{"compound": "TiNbAlC", "space_group": "P-3m1", "system": "neutral Ti interstitial, 32-atom cell", "method": "DFT (r2SCAN)", "density of electronic states g(E) within roughly 0.4 eV on either side of the Fermi level [states/eV per atom]": 0.416}
{"compound": "tetragonal MgY2Cu2", "space_group": "No. 127", "system": "neutral magnesium-site vacancy, 30-atom cell", "method": "HISS", "density of electronic states g(E) within roughly 0.4 eV on either side of the Fermi level [states/eV per atom]": 0.696}
{"compound": "tetragonal FeCu4S4", "space_group": "No. 121", "method": "DFT-PBEsol", "density of electronic states g(E) within roughly 0.4 eV on either side of the Fermi level [states/eV per atom]": 0.399, "spin polarization near the Fermi level [%]": 42.57, "maximum site-projected spin moment [μB]": 2.883}
{"compound": "trigonal Ba3ScRu2O9", "space_group": "No. 164", "system": "calcium substituting for barium (site 1 of 2), 1 in 6", "method": "WC", "density of electronic states g(E) within roughly 0.4 eV on either side of the Fermi level [states/eV per atom]": 0.506, "net spin magnetisation per cell [μB]": 0.001, "maximum site-projected spin moment [μB]": 1.169}
{"compound": "Y5Ir3", "space_group": "Cc", "method": "rev-vdW-DF2", "density of electronic states g(E) within roughly 0.4 eV on either side of the Fermi level [states/eV per atom]": 0.708}
{"compound": "orthorhombic Pt2Pd5Al", "space_group": "No. 55", "method": "r2SCAN+SOC", "density of electronic states g(E) within roughly 0.4 eV on either side of the Fermi level [states/eV per atom]": 0.958}
{"compound": "rhombohedral YIn3Te4", "space_group": "No. 166", "system": "neutral tellurium-site vacancy (next to 3 In and 3 Y), 32-atom cell", "method": "DFT (r2SCAN)", "density of electronic states g(E) within roughly 0.4 eV on either side of the Fermi level [states/eV per atom]": 0.288}
{"compound": "TiV5Cr2", "space_group": "I4/mmm", "method": "DFT (r2SCAN)", "density of electronic states g(E) within roughly 0.4 eV on either side of the Fermi level [states/eV per atom]": 1.429}
{"compound": "tetragonal Nb2TiMoC4", "space_group": "No. 119", "system": "neutral antisite titanium on the niobium sublattice (site 2 of 2), 32-atom cell", "method": "DFT (r2SCAN)", "density of electronic states g(E) within roughly 0.4 eV on either side of the Fermi level [states/eV per atom]": 0.397}
{"compound": "cubic Na5Li3", "space_group": "No. 229", "system": "magnesium substituting for sodium (next to 8 Na), 1 in 20", "method": "HSE12s", "density of electronic states g(E) within roughly 0.4 eV on either side of the Fermi level [states/eV per atom]": 0.465}
{"compound": "cubic WZn6", "space_group": "No. 225", "system": "tantalum substituting for tungsten, 1 in 4", "method": "HISS", "density of electronic states g(E) within roughly 0.4 eV on either side of the Fermi level [states/eV per atom]": 0.334}
{"compound": "trigonal ZrTi2N3", "space_group": "No. 164", "system": "neutral titanium-site vacancy (site 3 of 3), 48-atom cell", "method": "hybrid DFT (HSE06)", "density of electronic states g(E) within roughly 0.4 eV on either side of the Fermi level [states/eV per atom]": 0.284}
{"compound": "AuSnSb", "space_group": "F-43m", "method": "AM05", "remark": "doubtful", "density of electronic states g(E) within roughly 0.4 eV on either side of the Fermi level [states/eV per atom]": 0.472}
{"compound": "tetragonal ZrNbMo2Cr4C4", "space_group": "No. 107", "method": "DFT (LDA)", "density of electronic states g(E) within roughly 0.4 eV on either side of the Fermi level [states/eV per atom]": 0.652}
{"compound": "MnAl12", "space_group": "Im-3", "method": "optB88-vdW", "density of electronic states g(E) within roughly 0.4 eV on either side of the Fermi level [states/eV per atom]": 0.303}
{"compound": "trigonal YSb4Te7", "space_group": "No. 164", "method": "HSE06+D3(BJ)", "density of electronic states g(E) within roughly 0.4 eV on either side of the Fermi level [states/eV per atom]": 0.344}
{"compound": "VCo3", "space_group": "Pm-3m", "method": "rev-vdW-DF2", "density of electronic states g(E) within roughly 0.4 eV on either side of the Fermi level [states/eV per atom]": 1.011}
{"compound": "L12-ordered Au3Cu", "system": "sodium substituting for copper, 1 in 8", "method": "DFT-PBEsol", "density of electronic states g(E) within roughly 0.4 eV on either side of the Fermi level [states/eV per atom]": 0.294}
{"compound": "trigonal Si3C2Sn", "space_group": "No. 156", "system": "oxygen substituting for carbon (site 2 of 4), 1 in 12", "method": "DFT (r2SCAN)", "density of electronic states g(E) within roughly 0.4 eV on either side of the Fermi level [states/eV per atom]": 0.122}
{"compound": "CoNiCu5", "space_group": "I4mm", "system": "Pt substituting for Ni, 1 in 5", "method": "DFT-PBEsol", "density of electronic states g(E) within roughly 0.4 eV on either side of the Fermi level [states/eV per atom]": 0.595, "spin polarization near the Fermi level [%]": -39.75, "net spin magnetisation per cell [μB]": 10.17, "maximum site-projected spin moment [μB]": 1.663}
{"compound": "monoclinic hafnium tritelluride", "space_group": "No. 11", "system": "zirconium substituting for hafnium, 1 in 8", "method": "DFT (r2SCAN)", "density of electronic states g(E) within roughly 0.4 eV on either side of the Fermi level [states/eV per atom]": 0.296}
{"compound": "Hf2ZrCrN4", "space_group": "Pmmm", "method": "TM", "density of electronic states g(E) within roughly 0.4 eV on either side of the Fermi level [states/eV per atom]": 0.345, "spin polarization near the Fermi level [%]": 5.96, "maximum site-projected spin moment [μB]": 2.618}
{"compound": "orthorhombic Sc5PtPd2", "space_group": "No. 69", "method": "DFT-PBEsol", "remark": "doubtful: it relaxed to a cell whose proportions differ from the given one's by over 8%", "density of electronic states g(E) within roughly 0.4 eV on either side of the Fermi level [states/eV per atom]": 1.156}
{"compound": "La5AgSn2", "space_group": "I4/mmm", "method": "r2SCAN+rVV10+SOC", "density of electronic states g(E) within roughly 0.4 eV on either side of the Fermi level [states/eV per atom]": 1.005}
{"compound": "hexagonal Be2Hf", "space_group": "No. 191", "system": "neutral interstitial nitrogen atom, 36-atom cell", "method": "GAM", "density of electronic states g(E) within roughly 0.4 eV on either side of the Fermi level [states/eV per atom]": 0.480}
{"compound": "tetragonal La2NiCu3Si4", "space_group": "No. 115", "system": "platinum substituting for copper (site 1 of 3), 1 in 9", "method": "HISS", "density of electronic states g(E) within roughly 0.4 eV on either side of the Fermi level [states/eV per atom]": 0.260}
{"compound": "monoclinic TaWMo2Se8", "space_group": "No. 8", "system": "antimony substituting for molybdenum (site 1 of 2), 1 in 4", "method": "HSE06+D3(BJ)", "remark": "doubtful: the cells may differ in a second way, such as a distortion that only some of them made, so their differences needn't come from the stated change", "density of electronic states g(E) within roughly 0.4 eV on either side of the Fermi level [states/eV per atom]": 0.246}
{"compound": "rhombohedral Ti8C4NO3", "space_group": "No. 166", "system": "silicon substituting for carbon (site 1 of 2), 6.25% Si", "method": "DFT-PBEsol", "density of electronic states g(E) within roughly 0.4 eV on either side of the Fermi level [states/eV per atom]": 0.382}
{"compound": "tetragonal NbMo4Pt2Cu", "space_group": "No. 115", "system": "neutral antisite niobium on the platinum sublattice, 32-atom cell", "method": "DFT-PBEsol", "density of electronic states g(E) within roughly 0.4 eV on either side of the Fermi level [states/eV per atom]": 0.751}
{"compound": "tetragonal AgCu2", "space_group": "No. 139", "system": "neutral silver-site vacancy, 27-atom cell", "method": "DFT (r2SCAN)", "density of electronic states g(E) within roughly 0.4 eV on either side of the Fermi level [states/eV per atom]": 0.262}
{"compound": "trigonal Co2Al2Si", "space_group": "No. 164", "system": "cadmium substituting for aluminum, 1 in 12", "method": "DFT (LDA)", "density of electronic states g(E) within roughly 0.4 eV on either side of the Fermi level [states/eV per atom]": 0.605}
{"compound": "orthorhombic CaSr3Pd", "space_group": "No. 42", "method": "optB86b-vdW", "density of electronic states g(E) within roughly 0.4 eV on either side of the Fermi level [states/eV per atom]": 0.716}